DFT results

formula	space group	theory	result
monoclinic CaGd2Po4	P2/m	r2SCAN+rVV10	distance to the next valence band of its spin 0.00 eV
monoclinic PbOsCl6	C2/c	r2SCAN+rVV10	distance to the next valence band of its spin 0.00 eV
monoclinic TlMnCrS3	P21/m	r2SCAN	distance to the next valence band of its spin 0.02 eV
Fr2MnTe2	Ibam	r2SCAN+rVV10	distance to the next valence band of its spin 0.04 eV
monoclinic YbGeF7	P21	r2SCAN	distance to the next valence band of its spin 0.00 eV; distance to the valence top of the other spin 0.94 eV
Cs2NaCuCl6	Fm-3m	r2SCAN+rVV10	distance to the next valence band of its spin 0.00 eV
tetragonal SrEuH2I2	P4mm	r2SCAN+rVV10	distance to the next valence band of its spin 0.00 eV; distance to the valence top of the other spin 2.33 eV
triclinic CuHg2NiF8	P-1	r2SCAN+U	distance to the next valence band of its spin 0.00 eV
trigonal AcGaIrO6	P312	r2SCAN	distance to the next valence band of its spin 0.06 eV
alpha-NaMnO2	C2/m	r2SCAN+U	distance to the next valence band of its spin 0.72 eV
Li2Pb3US6	C2/m	r2SCAN	distance to the next valence band of its spin 0.00 eV
monoclinic KCaFeCl5	C2/c	r2SCAN+U+rVV10	distance to the next valence band of its spin 0.00 eV